DFT results

compound	space group	theory	result
film of R-3m Sb(0001) on P4_2/nmc ZrO2(101)	-	r2SCAN+rVV10	d_min (film–substrate) 2.89 Å; interface dipole potential -0.112 eV
Ni3Pd	I4/mmm	DFT (r2SCAN)	theoretical density 9.99 g/cc; energy relative to the most stable decomposition products 48 meV per atom; atomisation energy per atom 4.47 eV/atom; DOS at EF 1.25 per eV per atom
F-43m AlSb(110)/Cmcm Ta3N5(001)	-	r2SCAN+rVV10 with HSE06 band edges	valence band lineup (film measured from the substrate) 1.56 eV; conduction band lineup (film measured from the substrate) 0.879 eV
ZrSSe/WSSe van der Waals heterostructure	-	HSE06 with r2SCAN's spin-orbit shift	computed band gap of the bottom layer 1.90 eV; computed band gap of the top layer 1.38 eV